At the r²SCAN level, CuIrO4 (space group Cmmm) shows a lead of parallel spins over the best other order of -33.1 meV per magnetic atom.